Calculated properties

At the r2SCAN level, W2Al intermetallic (P-3m1, No. 164) shows a calculated bandgap energy of 0.0 eV.

At the HSEsol level, a two-dimensional (2D) nanosheet of hafnium zirconium titanium selenide (HfZrTi2Se8) shows a calculated bandgap energy of 0.5 eV.

According to HSE06, the (001) face of lithium aluminum hydride (LiAlH4) (I4_1/a, No. 88) (5.2 Å film) has a calculated bandgap energy of 5.5 eV.

According to HSE12s, the (110) face of palladium silver oxide (Pd4AgO8) (C2/m, No. 12) (15.6 Å film) has a calculated bandgap energy of 0.0 eV.

According to HSE06, the (010) face of bismuth gallium selenide (BiGaSe3) (P2_1/m, No. 11) (15.6 Å film) (remark: doubtful: the cells may differ in a second way, such as a distortion that only some of them made, so their differences needn't come from the stated change) has a calculated bandgap energy of 1.5 eV.

At the HISS level, the (11-20) face of barium manganese platinum oxide (BaMnPtO6) (P312, No. 149) (5.1 Å film) (remark: doubtful: the cells may be in different spin or electronic states, so their differences needn't come from the stated change) shows a calculated bandgap energy of 2.7 eV.

According to HSE06, the (10-10) face of Ca3PtGa3Sn2 intermetallic (P-62m, No. 189) (18.7 Å film) has a calculated bandgap energy of 0.0 eV.

At the r2SCANh level, B4AsP3 (P-43m, No. 215) shows a calculated bandgap energy of 1.9 eV.